Compound & Symmetry & Case & Functional & Remark & Result \\
\hline
a (001) superlattice of rutile TiO2 and ZrO2 & - & 1 and 1 cation planes in turn, stress-free, space group Cmc21 & r²SCAN+rVV10 & not checked against measurements & fraction of O character at the top of the valence band 0.99; fractional contribution of titanium to the conduction band edge 0.80; fractional contribution of zirconium to the conduction band edge 0.13; fractional contribution of oxygen to the conduction band edge 0.07 \\
near-interface Sn_Ga in an a-HfO2/a-InGaZnO4 stack & - & 6.2 Å from interface 1 on the amorphous InGaZnO4 side & HISS & one site in one model; shallow levels aren't counted & q for E_VBM ≤ E_F ≤ E_CBM in a-InGaZnO4 1 e \\
C in place of one Ni atom in the top plane of the ferromagnetic Ni(100) surface & - & C shifts off the site during geometry optimization & rev-vdW-DF2 & this method missed its lab check on pure metals & formation energy of substitutional C from gaseous CH4, yielding 2 H2(g) and ferromagnetic bulk Ni 1.75 eV; impurity segregation energy, E(this site) − E(same site type 5.2 Å deep) -1.28 eV \\
Cu (copper) & Fm-3m & vacancy-mediated migration of Mo, on the Cu sublattice, in a pair with one Cu vacancy & r²SCAN & - & molybdenum Bader net charge in the minimum-energy state 0.59 e; m_Mo, lowest-energy state 0.57 μB; ground-state relaxation volume 1.9 Å³; shortest Mo-Cu distance in the lowest-energy state 2.56 Å \\